1. Si, pair made of a Co interstitial defect and substitutional Al (Co_i–Al_Si), charge 0, spin 1, about C3v symmetry, nucleus: Si with 4 Si at 2.34 to 2.39 Å and 1 Co at 2.47 Å, 2.47 Å from the atom with the most spin, mean of 3 alike: PBEsol on HSE06 geometries Voronoi spin population of the atom 0.023 electrons
2. 4H-SiC, Ti interstitial defect (Ti_i), 4H polytype, charge +2, spin 1, about C3v symmetry, nucleus: C with 4 Si at 1.88 to 1.89 Å, 4.81 Å from the atom with the most spin, mean of 6 alike: r2SCAN on HSE06 geometries Voronoi spin population of the atom 0.005 electrons